Formula	Symmetry	Functional	Result
TaNbWRu	F-43m, no. 216	DFT (r2SCAN)	interband part of Im ε(ω) at a photon energy of 3 eV 26; interband part of Im ε(ω) at a photon energy of 5 eV 16
V4AlC2As	P-6m2, no. 187	DFT (r2SCAN)	interband part of Im ε(ω) at a photon energy of 3 eV 14; interband part of Im ε(ω) at a photon energy of 5 eV 15
BaSrCuSi3	Fmmm, no. 69	DFT (r2SCAN)	interband part of Im ε(ω) at a photon energy of 3 eV 13; interband part of Im ε(ω) at a photon energy of 5 eV 7.5
Ca3IrC4	C2/m, no. 12	DFT (r2SCAN)	interband part of Im ε(ω) at a photon energy of 0.5 eV 7.1; interband part of Im ε(ω) at a photon energy of 0.75 eV 3.3; interband part of Im ε(ω) at a photon energy of 1 eV 2.9; interband part of Im ε(ω) at a photon energy of 1.25 eV 3.5; interband part of Im ε(ω) at a photon energy of 1.5 eV 5.1; interband part of Im ε(ω) at a photon energy of 2 eV 6.4
Ti4NbNi5Sn5	R3m, no. 160	DFT (r2SCAN)	interband part of Im ε(ω) at a photon energy of 3 eV 16; interband part of Im ε(ω) at a photon energy of 5 eV 8.5
Sr3Pt2Zn3	Cmcm, no. 63	DFT (r2SCAN)	interband part of Im ε(ω) at a photon energy of 0.5 eV 63; interband part of Im ε(ω) at a photon energy of 0.75 eV 46; interband part of Im ε(ω) at a photon energy of 1 eV 30; interband part of Im ε(ω) at a photon energy of 1.25 eV 23; interband part of Im ε(ω) at a photon energy of 1.5 eV 17; interband part of Im ε(ω) at a photon energy of 2 eV 12
MgNi3C	Pm-3m, no. 221	DFT (r2SCAN)	interband part of Im ε(ω) at a photon energy of 3 eV 11; interband part of Im ε(ω) at a photon energy of 5 eV 4.7
MoAlB MAB phase	-	DFT (r2SCAN)	interband part of Im ε(ω) at a photon energy of 3 eV 20; interband part of Im ε(ω) at a photon energy of 5 eV 18
SrNiSn2	Cmcm, no. 63	DFT (r2SCAN)	interband part of Im ε(ω) at a photon energy of 3 eV 11; interband part of Im ε(ω) at a photon energy of 5 eV 6.8
MgRuRhGe	F-43m, no. 216	DFT (r2SCAN)	interband part of Im ε(ω) at a photon energy of 3 eV 11; interband part of Im ε(ω) at a photon energy of 5 eV 5.4
La3SbTe2	Immm	r2SCAN+rVV10	interband part of Im ε(ω) at a photon energy of 0.5 eV 3.5; interband part of Im ε(ω) at a photon energy of 0.75 eV 0.99; interband part of Im ε(ω) at a photon energy of 1 eV 0.65; interband part of Im ε(ω) at a photon energy of 1.25 eV 0.98; interband part of Im ε(ω) at a photon energy of 1.5 eV 1.7; interband part of Im ε(ω) at a photon energy of 2 eV 4.4
PdCr2S4	Fd-3m, no. 227	DFT (r2SCAN)	interband part of Im ε(ω) at a photon energy of 0.5 eV 42; interband part of Im ε(ω) at a photon energy of 0.75 eV 12; interband part of Im ε(ω) at a photon energy of 1 eV 7.1; interband part of Im ε(ω) at a photon energy of 1.25 eV 5.8; interband part of Im ε(ω) at a photon energy of 1.5 eV 3.9; interband part of Im ε(ω) at a photon energy of 2 eV 5.9
La2Mg2Al15	R-3m, no. 166	DFT (r2SCAN)	interband part of Im ε(ω) at a photon energy of 3 eV 15; interband part of Im ε(ω) at a photon energy of 5 eV 3.9
Ca4IrGa12	Im-3m, no. 229	DFT (r2SCAN)	interband part of Im ε(ω) at a photon energy of 3 eV 13; interband part of Im ε(ω) at a photon energy of 5 eV 6.6
LaPdAs	P6_3/mmc, no. 194	DFT (r2SCAN)	interband part of Im ε(ω) at a photon energy of 3 eV 12; interband part of Im ε(ω) at a photon energy of 5 eV 7.6
TaVMo6	Cmmm, no. 65	DFT (r2SCAN)	interband part of Im ε(ω) at a photon energy of 0.5 eV 50; interband part of Im ε(ω) at a photon energy of 0.75 eV 29; interband part of Im ε(ω) at a photon energy of 1 eV 35; interband part of Im ε(ω) at a photon energy of 1.25 eV 37; interband part of Im ε(ω) at a photon energy of 1.5 eV 33; interband part of Im ε(ω) at a photon energy of 2 eV 27
PdAuSe4	C2/m, no. 12	DFT (r2SCAN)	interband part of Im ε(ω) at a photon energy of 0.5 eV 78; interband part of Im ε(ω) at a photon energy of 0.75 eV 74; interband part of Im ε(ω) at a photon energy of 1 eV 59; interband part of Im ε(ω) at a photon energy of 1.25 eV 41; interband part of Im ε(ω) at a photon energy of 1.5 eV 30; interband part of Im ε(ω) at a photon energy of 2 eV 19
SrAg5Te4	Immm	r2SCAN+rVV10	interband part of Im ε(ω) at a photon energy of 3 eV 5.0; interband part of Im ε(ω) at a photon energy of 5 eV 9.5
La3Cu2Zn	P4/mmm	DFT (r2SCAN)	interband part of Im ε(ω) at a photon energy of 0.5 eV 55; interband part of Im ε(ω) at a photon energy of 0.75 eV 32; interband part of Im ε(ω) at a photon energy of 1 eV 23; interband part of Im ε(ω) at a photon energy of 1.25 eV 20; interband part of Im ε(ω) at a photon energy of 1.5 eV 21; interband part of Im ε(ω) at a photon energy of 2 eV 17
FrIrO3	P6_3/mmc, no. 194	DFT (r2SCAN)	interband part of Im ε(ω) at a photon energy of 0.5 eV 0.00; interband part of Im ε(ω) at a photon energy of 0.75 eV 0.01; interband part of Im ε(ω) at a photon energy of 1 eV 0.08; interband part of Im ε(ω) at a photon energy of 1.25 eV 0.17; interband part of Im ε(ω) at a photon energy of 1.5 eV 0.16; interband part of Im ε(ω) at a photon energy of 2 eV 0.18
HfTiCuAu	P4mm, no. 99	DFT (r2SCAN)	interband part of Im ε(ω) at a photon energy of 0.5 eV 5.3; interband part of Im ε(ω) at a photon energy of 0.75 eV 11; interband part of Im ε(ω) at a photon energy of 1 eV 29; interband part of Im ε(ω) at a photon energy of 1.25 eV 23; interband part of Im ε(ω) at a photon energy of 1.5 eV 26; interband part of Im ε(ω) at a photon energy of 2 eV 29
Ba5Ge4	C2/m, no. 12	DFT (r2SCAN)	interband part of Im ε(ω) at a photon energy of 3 eV 12; interband part of Im ε(ω) at a photon energy of 5 eV 6.1
Y3Rh2Ag	P4/mmm, no. 123	DFT (r2SCAN)	interband part of Im ε(ω) at a photon energy of 0.5 eV 53; interband part of Im ε(ω) at a photon energy of 0.75 eV 33; interband part of Im ε(ω) at a photon energy of 1 eV 25; interband part of Im ε(ω) at a photon energy of 1.25 eV 18; interband part of Im ε(ω) at a photon energy of 1.5 eV 13; interband part of Im ε(ω) at a photon energy of 2 eV 9.0
LiIr3	Imm2	DFT (r2SCAN)	interband part of Im ε(ω) at a photon energy of 0.5 eV 78; interband part of Im ε(ω) at a photon energy of 0.75 eV 63; interband part of Im ε(ω) at a photon energy of 1 eV 43; interband part of Im ε(ω) at a photon energy of 1.25 eV 40; interband part of Im ε(ω) at a photon energy of 1.5 eV 40; interband part of Im ε(ω) at a photon energy of 2 eV 35